Computed values

SSe4Sn2Te3Ti2 (space group P1) / optPBE-vdW / mean atomic volume: 33 A^3/atom